DFT results

β-Si3N4, Al-on-Si substitution paired with a C-on-Si substitution, total magnetic moment 2 μB for q = +1 and 1 μB for q = 0 / HSE06 (remark: the same atoms are lower as another defect; such barriers missed their lab check, and real ones can be far lower) / classical barrier to hole trapping by the defect in charge state 0, from configuration-coordinate curves 0.15 eV
beta-Ga2O3 [C2/m], Zr on Ga's site next to a vacancy of O, on the Ga site with 6 O neighbours at a mean 2.00 Å and the O site with 3 Ga neighbours at a mean 1.87 Å, net spin 1 μB at charge +2 and 0 μB at charge +1, in a metastable form at charge +2 / DD-r2SCAN (remark: one charge is never the lowest (negative U); the pair isn't bound at some charges; such barriers missed their lab check, and real ones can be far lower) / classical electron-capture energy barrier from the crossing of the configuration-coordinate curves, initial charge +2 0.51 eV / Marcus barrier height for electron trapping at the defect with charge +2 0.51 eV
monoclinic ZrO2 [P2_1/c, no. 14], Cl-on-O substitution, 3-fold Zr-coordinated O site, mean distance 2.09 Å, total magnetic moment 1 μB for q = +2 and 0 μB for q = +1 / DD-r2SCAN (remark: one charge is never the lowest (negative U); the host also self-traps holes; from an extrapolated curve; such barriers missed their lab check, and real ones can be far lower) / classical barrier to hole trapping by the defect in charge state +1, from configuration-coordinate curves 0.04 eV / Marcus barrier height for hole trapping at the defect with charge +1 0.05 eV
4H-SiC [P63mc], Al on Si's site next to Al on Si's site, on the hexagonal site of Si and the hexagonal site of Si, net spin 1 μB at charge -1 and 0 μB at charge -2 / r²SCAN (remark: the pair isn't bound at some charges; such barriers missed their lab check, and real ones can be far lower) / classical electron-capture energy barrier from the crossing of the configuration-coordinate curves, initial charge -1 2.11 eV / Marcus barrier height for hole trapping at the defect with charge -2 0.20 eV
CdTe, Sb-on-Cd substitution, total magnetic moment 1 μB for q = +2 and 0 μB for q = +1 / DD-r2SCAN (remark: such barriers missed their lab check, and real ones can be far lower) / classical electron-capture energy barrier from the crossing of the configuration-coordinate curves, initial charge +2 1.54 eV / Marcus barrier height for electron trapping at the defect with charge +2 2.11 eV / classical barrier to hole trapping by the defect in charge state +1, from configuration-coordinate curves 0.00 eV / Marcus barrier height for hole trapping at the defect with charge +1 0.00 eV
ordered Hf0.5Zr0.5O2 [Pc, no. 7], Mg-on-Hf substitution paired with the H interstitial, spin state with total moment 1 μB for defect charge 0 and 0 μB for defect charge -1, metastable form of the defect at charge 0 / DD-r2SCAN (remark: one charge is never the lowest (negative U); such barriers missed their lab check, and real ones can be far lower) / classical electron-capture energy barrier from the crossing of the configuration-coordinate curves, initial charge 0 1.92 eV
diamond cubic Si [Fd-3m], Al on Si's site next to B on Si's site, net spin 1 μB at charge -1 and 0 μB at charge -2 / HSE06 (remark: the pair isn't bound at some charges; such barriers missed their lab check, and real ones can be far lower) / classical electron-capture energy barrier from the crossing of the configuration-coordinate curves, initial charge -1 0.34 eV
GaN, Li-on-Ga substitution paired with a Mg-on-Ga substitution, spin state with total moment 1 μB for defect charge 0 and 2 μB for defect charge -1, metastable form of the defect at charge 0 / HSE06 (remark: may be a broken-symmetry spin state; the carrier changes its orbital on the way; from an extrapolated curve; such barriers missed their lab check, and real ones can be far lower) / classical barrier to hole trapping by the defect in charge state -1, from configuration-coordinate curves 0.02 eV / Marcus barrier height for hole trapping at the defect with charge -1 0.02 eV
AlN, Tc-on-Al substitution, spin state with total moment 4 μB for defect charge 0 and 5 μB for defect charge -1, metastable form of the defect at charge 0 / HISS (remark: from an extrapolated curve; such barriers missed their lab check, and real ones can be far lower) / classical barrier to hole trapping by the defect in charge state -1, from configuration-coordinate curves 2.33 eV
InGaZnO4 [P2/m, no. 10], Mg-on-Zn substitution paired with the F interstitial, cation-ordered structure, total magnetic moment 1 μB for q = 0 and 0 μB for q = -1 / DD-r2SCAN (remark: the same atoms are lower as another defect; the carrier changes its orbital on the way; such barriers missed their lab check, and real ones can be far lower) / classical electron-capture energy barrier from the crossing of the configuration-coordinate curves, initial charge 0 0.08 eV / Marcus barrier height for electron trapping at the defect with charge 0 0.15 eV / Marcus barrier height for hole trapping at the defect with charge -1 0.00 eV
alpha-quartz SiO2 [P3_221, no. 154], Mg-on-Si substitution paired with the Li interstitial, spin state with total moment 1 μB for defect charge +2 and 2 μB for defect charge +1, metastable form of the defect at charge +1 / r²SCAN (remark: it has rearranged away from the named sites; the same atoms are lower as another defect; a lower electronic state was found; one vibration describes it poorly; one charge would lose its carrier to a band; such barriers missed their lab check, and real ones can be far lower) / classical barrier to hole trapping by the defect in charge state +1, from configuration-coordinate curves 1.02 eV
ZnO, Te-on-O substitution, total magnetic moment 0 μB for q = +2 and 1 μB for q = +1 / HSE06 (remark: a lower electronic state was found; one vibration describes it poorly; such barriers missed their lab check, and real ones can be far lower) / classical barrier to hole trapping by the defect in charge state +1, from configuration-coordinate curves 0.27 eV
InP, Bi-on-In substitution, total magnetic moment 1 μB for q = +1 and 0 μB for q = 0 / HISS (remark: such barriers missed their lab check, and real ones can be far lower) / classical electron-capture energy barrier from the crossing of the configuration-coordinate curves, initial charge +1 0.49 eV / Marcus barrier height for electron trapping at the defect with charge +1 0.56 eV / classical barrier to hole trapping by the defect in charge state 0, from configuration-coordinate curves 1.25 eV / Marcus barrier height for hole trapping at the defect with charge 0 0.93 eV
zircon (ZrSiO4), Si vacancy defect, total magnetic moment 2 μB for q = 0 and 1 μB for q = -1 / HSE06 (remark: the same atoms are lower as another defect; from an extrapolated curve; such barriers missed their lab check, and real ones can be far lower) / classical electron-capture energy barrier from the crossing of the configuration-coordinate curves, initial charge 0 1.19 eV
corundum (Al2O3), vanadium-on-Al substitution, total magnetic moment 0 μB for q = +2 and 1 μB for q = +1 / r²SCAN (remark: such barriers missed their lab check, and real ones can be far lower) / classical barrier to hole trapping by the defect in charge state +1, from configuration-coordinate curves 0.00 eV / Marcus barrier height for hole trapping at the defect with charge +1 0.00 eV
monoclinic HfO2 [P21/c], S on O's site next to a vacancy of O, on the O site with 3 Hf neighbours at a mean 2.08 Å and the O site with 3 Hf neighbours at a mean 2.08 Å, net spin 1 μB at charge +1 and 0 μB at charge 0, in a metastable form at charge 0 / HISS (remark: such barriers missed their lab check, and real ones can be far lower) / classical electron-capture energy barrier from the crossing of the configuration-coordinate curves, initial charge +1 0.09 eV / Marcus barrier height for electron trapping at the defect with charge +1 0.06 eV
GaAs, B-on-Ga substitution paired with an As vacancy defect, spin state with total moment 0 μB for defect charge +1 and 1 μB for defect charge 0, metastable form of the defect at charge 0 / r²SCAN (remark: such barriers missed their lab check, and real ones can be far lower) / classical electron-capture energy barrier from the crossing of the configuration-coordinate curves, initial charge +1 0.01 eV / Marcus barrier height for electron trapping at the defect with charge +1 0.00 eV / Marcus barrier height for hole trapping at the defect with charge 0 0.65 eV
bixbyite In2O3, Na-on-In substitution, 6-fold O-coordinated In site, mean distance 2.19 Å, total magnetic moment 1 μB for q = +1 and 0 μB for q = 0 / HISS (remark: the same atoms are lower as another defect; the carrier changes its orbital on the way; the host also self-traps holes; from an extrapolated curve; such barriers missed their lab check, and real ones can be far lower) / classical barrier to hole trapping by the defect in charge state 0, from configuration-coordinate curves 0.01 eV
rutile SnO2 [P4_2/mnm, no. 136], N-on-O substitution, spin state with total moment 1 μB for defect charge +4 and 2 μB for defect charge +3, metastable form of the defect at charge +3 / DD-r2SCAN (remark: it has rearranged away from the named sites; the same atoms are lower as another defect; one charge is never the lowest (negative U); from an extrapolated curve; such barriers missed their lab check, and real ones can be far lower) / classical electron-capture energy barrier from the crossing of the configuration-coordinate curves, initial charge +4 0.05 eV / Marcus barrier height for electron trapping at the defect with charge +4 0.01 eV / Marcus barrier height for hole trapping at the defect with charge +3 0.98 eV
rutile TiO2 [P4_2/mnm, no. 136], Al-on-Ti substitution, total magnetic moment 1 μB for q = 0 and 0 μB for q = -1 / HISS (remark: depends on the cell's size; such barriers missed their lab check, and real ones can be far lower) / classical electron-capture energy barrier from the crossing of the configuration-coordinate curves, initial charge 0 0.60 eV